U3Ga5 in Cmmm, germanium substitutional on gallium (site 2 of 3), 20% Ge doping | GGA-PBEsol | a 8.043 Å | length of lattice vector b 9.019 Å | cell parameter along the c axis 3.884 Å | ⟨dNN⟩ (dopant site, 12-fold coordination) 2.949 Å | change in cell volume per atom -0.004 %
Nb5Mn(110) in P4/mmm, 9.0 Å slab | HISS | DOS within ~0.2 eV of EF 0.795 states/eV per atom
Y2Al3Si2 in C2/m, (001) surface, 19.3 Å film | r2SCAN+SOC | DOS within ~0.2 eV of EF 0.391 states/eV per atom
yttrium disulfide (YS2) in C2/m, (010)-oriented surface, 8.5 Å slab | HSE | IP 5.58 eV
Ba4SrB3N6 in Im-3m, neutral N vacancy, 28-atom cell, from the pure elements | GGA-PBEsol | E_form 3.81 eV
CoNi2Au3Sn6(100) in C2/m, 6.3 Å slab | r2SCAN+rVV10 | WF 4.64 eV
Co2PdNi4(11-20) in R-3m, 3.8 Å slab | EAM (force field) | E_surf 2.02 J m⁻²
HfZrBi in I4mm | HISS | calculated band gap 0.00 eV
MgZn7O8 in Cm | HSE | calculated largest energy gap near the Fermi level 2.780 eV | calculated energy separation between the highest filled and lowest empty states 2.780 eV
Nb3W in R-3m, neutral niobium vacancy, 32-atom supercell | r2SCAN+SOC | DOS within ~0.4 eV of EF 1.018 states/eV per atom
ZnN6 in C2, neutral nitrogen vacancy (site 8 of 8), 42-atom cell, Zn-rich growth conditions | r2SCAN+D3(BJ)-ATM (remark: doubtful: it includes the strain energy of another functional's geometry) | E_form 0.48 eV
YScAuAg in F-43m, neutral scandium vacancy, 32-atom supercell | r2SCAN+D3(BJ)-ATM | DOS within ~0.4 eV of EF 0.683 states/eV per atom
MgZr5ScSn in Amm2 | GGA-PBEsol | DOS within ~0.4 eV of EF 1.019 states/eV per atom | arithmetic mean of the Voigt and Reuss shear moduli 43.11 GPa | Hill Young's modulus EH 111.8 GPa | largest normal-mode wavenumber at the simulation cell's Brillouin-zone center 267.8 cm^-1 | ΔE_mix vs. P-6m2 MgZr6Sn and P-6m2 MgSc6Sn 12.34 meV per atom | Poisson's ratio (Hill) 0.297
HfZr2PtAu2Al3 in Amm2, silver substitutional on gold, 25% Ag doping | v2-sregTM | DOS within ~0.4 eV of EF 0.456 states/eV per atom
Na2HfI6, neutral sodium vacancy in a sheet, 36-atom supercell | r²SCAN | z_max − z_min of the atomic positions 3.378 Å | average outward breathing displacement of the defect's nearest neighbours -0.065 Å | maximum host-atom displacement 0.073 Å
MoCu(110) in P4/mmm, 9.0 Å slab | HSE (remark: doubtful: it includes the strain energy of another functional's geometry) | E_surf 2.45 J m⁻²
Cd3Zn2SeTe4 in R3m | PET-MAD-S 1.6 (machine-learned potential) | arithmetic mean of the Voigt and Reuss shear moduli 18.21 GPa | Hill Young's modulus EH 47.83 GPa | single-crystal elastic constant C11 69.16 GPa | single-crystal elastic constant C12 29.37 GPa | single-crystal elastic constant C13 26.75 GPa | single-crystal elastic constant C33 80.39 GPa
Mg3Y3Zn2Al in P31m, neutral Al-on-Mg antisite, 27-atom cell | r2SCAN+SOC | DOS within ~0.4 eV of EF 0.551 states/eV per atom
HgZnS2 in I-42d, lithium substitutional on zinc, 1 in every 8 substituted | r²SCAN | substitution energy 0.44 eV
zinc tungstate (ZnWO4) in P21/c, (010)-oriented surface, 4.7 Å slab | HSE | mean distance to the closest neighbouring atom 1.831 Å | film thickness (nucleus to nucleus) 4.077 Å | shortest interatomic distance d_min 1.782 Å
MoW5Ir4Ni2 in Cm | MACE-MPA-0 (machine-learned potential) | formation enthalpy -0.05 eV per atom
SrMgGe(100) in Pnma, 15.5 Å slab | r²SCAN | WF 4.24 eV
SrRhNiGa2(100) in I-4m2, 4.1 Å slab | vdW-DF3-opt2 | DOS within ~0.2 eV of EF 0.666 states/eV per atom
Ta3Au2(001) in I4/mmm, 7.6 Å slab | WC | WF 4.65 eV